Simulation summary

Formula	Space group	Theory	B$_0$ [GPa]
Ni$_4$CuSe$_8$	F$\bar{4}$3m	PET-OMat-S (machine-learned potential)	58
Li$_2$CdTl	F$\bar{4}$3m	PET-OMAD-S (machine-learned potential)	38